{"formula": "alpha-AlF3 (01-12) slab with one surplus AlF3 formula unit on the surface", "case": "reaction Al* + 3 F* + 2 SiH4(g) → AlH2F(g) + 2 SiH3F(g) at the added Al atom (originally bonded to 5 F), surface unit cell of 1.92 nm²", "xc": "r2SCAN+rVV10", "remark": "this method missed its lab check on which materials etch", "overall reaction energy, normalised to the number of atoms removed [eV]": 4.67}
{"formula": "β-ZrF4(100) with one extra ZrF4 unit", "case": "reaction Zr* + 4 F* + 3 Hhfac(g) → ZrF(hfac)3(g) + 3 HF(g) at the added Zr atom (originally bonded to 6 F), surface unit cell of 1.54 nm²", "xc": "RPBE//r2SCAN+rVV10", "remark": "r2SCAN+rVV10 missed its lab check on which materials etch", "overall reaction energy, normalised to the number of atoms removed [eV]": 0.68}
{"formula": "(0001)-oriented LaF3 surface", "case": "reaction La* + 3 F* + NMe3(g) → La vacancy + LaF3(NMe3)(g) at a top La atom (originally bonded to 9 F), surface unit cell of 1.33 nm²", "xc": "HSE06-D3(BJ)//r2SCAN+rVV10", "remark": "not checked against measurements", "overall reaction energy, normalised to the number of atoms removed [eV]": 4.78}
{"formula": "fluorinated α-Al2O3(0001) with 15.3×10¹⁴ F/cm²", "case": "reaction Al* + 3 F* + THF(g) → Al vacancy + AlF3(THF)(g) at a top Al atom (originally bonded to 3 O and 3 F), surface unit cell of 1.37 nm²", "xc": "rev-vdW-DF2//r2SCAN+rVV10", "remark": "not checked against measurements", "overall reaction energy, normalised to the number of atoms removed [eV]": 2.41}
{"formula": "bulk NiCl2", "sg": "R-3m", "case": "etch reaction NiCl2(s) + dmpe(g) → NiCl2(dmpe)(g) (dmpe = 1,2-bis(dimethylphosphino)ethane)", "xc": "ωB97M-V//r2SCAN+rVV10", "remark": "only r2SCAN+rVV10 has a lab check's verdict; another spin state is close in energy", "overall reaction energy, normalised to the number of atoms removed [eV]": 0.14}
{"formula": "fivefold site of ScF3(100)", "case": "reaction Sc* + 3 F* + 3 HCl(g) → Sc vacancy + ScCl3(g) + 3 HF(g) at a top Sc atom (originally bonded to 5 F), surface unit cell of 1.62 nm²", "xc": "RPBE//r2SCAN+rVV10", "remark": "r2SCAN+rVV10 missed its lab check on which materials etch; the vacancy's form may be peculiar to r2SCAN+rVV10", "overall reaction energy, normalised to the number of atoms removed [eV]": 5.14}
{"formula": "bulk MnCl2 crystal", "sg": "R-3m", "case": "etch reaction MnCl2(s) + Hhfac(g) → MnCl(hfac)(g) + HCl(g)", "xc": "RPBE//r2SCAN+rVV10", "remark": "only r2SCAN+rVV10 has a lab check's verdict", "overall reaction energy, normalised to the number of atoms removed [eV]": 0.89}
{"formula": "bulk TiO2 crystal", "sg": "P42/mnm", "case": "etch reaction TiO2(s) + 4 Hhfac(g) → Ti(hfac)4(g) + 2 H2O(g)", "xc": "r2SCAN+rVV10", "overall reaction energy, normalised to the number of atoms removed [eV]": -0.04}
{"formula": "(10-14)-oriented MgCl2 surface", "case": "reaction Mg* + 2 Cl* + 2 H2(g) → Mg vacancy + MgH2(g) + 2 HCl(g) at a top Mg atom (originally bonded to 5 Cl), surface unit cell of 1.56 nm²", "xc": "rev-vdW-DF2//r2SCAN+rVV10", "remark": "r2SCAN+rVV10 missed its lab check on which materials etch", "overall reaction energy, normalised to the number of atoms removed [eV]": 6.71}
{"formula": "bulk Fe2O3 crystal", "sg": "R-3c", "case": "etch reaction 1/2 Fe2O3(s) + 3 Hacac(g) → Fe(acac)3(g) + 1.5 H2O(g)", "xc": "ωB97M-V//r2SCAN+rVV10", "remark": "only r2SCAN+rVV10 has a lab check's verdict; another spin state is close in energy", "overall reaction energy, normalised to the number of atoms removed [eV]": -0.05}
{"formula": "surface-fluorinated bixbyite Y2O3(111) (F coverage: 3.1 atoms/nm²)", "case": "reaction Y* + 3 F* + 2 Hhfac(g) → Y vacancy + YF(hfac)2(g) + 2 HF(g) at a top Y atom (originally bonded to 3 O and 3 F), surface unit cell of 1.94 nm²", "xc": "r2SCAN+rVV10", "remark": "this method missed its lab check on which materials etch", "overall reaction energy, normalised to the number of atoms removed [eV]": 7.35}
{"formula": "bulk ZrF4 crystal", "sg": "C2/c", "case": "etch reaction ZrF4(s) + pyridine(g) → ZrF4(py)(g) (py = pyridine)", "xc": "RPBE//r2SCAN+rVV10", "remark": "only r2SCAN+rVV10 has a lab check's verdict", "overall reaction energy, normalised to the number of atoms removed [eV]": -0.27}
{"formula": "(100)-oriented LiF surface", "case": "reaction Li* + F* + SiBr4(g) → Li vacancy + LiBr(g) + SiFBr3(g) at a top Li atom (originally bonded to 5 F), surface unit cell of 1.18 nm²", "xc": "rev-vdW-DF2//r2SCAN+rVV10", "remark": "r2SCAN+rVV10 missed its lab check on which materials etch", "overall reaction energy, normalised to the number of atoms removed [eV]": 2.93}
{"formula": "ZrO2(-111) (monoclinic, fluorinated surface, 18.0 F/nm²)", "case": "reaction Zr* + 4 F* + H(Me2amd)(g) → Zr vacancy + ZrF3(Me2amd)(g) + HF(g) (Me2amd = N,N'-dimethylacetamidinate) at a top Zr atom (originally bonded to already come out onto the surface, 6.4 Å from its site, and has 6 F), surface: rebuilt, cell area: 1.33 nm²", "xc": "RPBE//r2SCAN+rVV10", "remark": "r2SCAN+rVV10 missed its lab check on which materials etch; the surface has many rebuilt forms, and lower ones may exist; the surface is metastable, as it has a lower form", "overall reaction energy, normalised to the number of atoms removed [eV]": 1.46}
{"formula": "amorphous HfO2 with 6.7×10¹⁴ F atoms/cm²", "case": "reaction Hf* + 4 F* + 3 Zn(C2H5)2(g) → Hf vacancy + HfF(C2H5)3(g) + 3 ZnF(C2H5)(g) at a top Hf atom (originally bonded to 5 F and 1 O), surface unit cell of 1.19 nm²", "xc": "rev-vdW-DF2//r2SCAN+rVV10", "remark": "r2SCAN+rVV10 missed its lab check on which materials etch; one patch of a glass that a learned potential made; the surface is metastable, as it has a lower form", "overall reaction energy, normalised to the number of atoms removed [eV]": 6.89}
{"formula": "amorphous HfOF2 model", "case": "reaction Hf* + 4 F* + 2 HCl(g) → Hf vacancy + HfF2Cl2(g) + 2 HF(g) at a top Hf atom (originally bonded to 6 F), surface unit cell of 1.39 nm²", "xc": "r2SCAN+rVV10", "remark": "this method missed its lab check on which materials etch; one site of one small amorphous model", "overall reaction energy, normalised to the number of atoms removed [eV]": 3.32}